Calculated properties

Within AM05, ordered Ba₂Zn₂Si₀.₅Ge₀.₅Pb (Imm2, no. 44) (remark: doubtful: it includes the strain energy of another functional's geometry) is found to have an enthalpy of mixing ΔH_mix from the P6̄m2 end members Ba₂Zn₂SiPb and Ba₂Zn₂GePb of -0.094 meV atom⁻¹.